DFT results

r²SCAN+rVV10 gives C₃H₁₅Cl₃MnNO₃P in #4 a net spin moment of 0.2 μB per atom.

r²SCAN+U predicts that Pb₄Fe₃O₈Cl in #123 has a Pb 6s electron count per atom (filled states) of 1.8, an occupied Pb 6s band centre relative to the VBM of -5.97 eV, a Pb 6p electron count per atom (filled states) of 1.0, an occupied Pb 6p band centre relative to the VBM of -3.15 eV, a Fe 3d electron count per atom (filled states) of 5.7 and an occupied Fe 3d band centre relative to the VBM of -5.58 eV.

r2SCAN gives Y₂PdAuGa₄ in #38 an ε_1 at 633 nm of 0.83 and an imaginary permittivity ε″ at 633 nm of 21.

HSE06 predicts that Hg₃SiO₂F₆ in #164 has a calculated direct gap E_g^dir of 3.89 eV, a calculated band-gap energy (incl. SOC) of 3.70 eV and a calculated lowest direct energy gap with spin–orbit effects of 3.72 eV.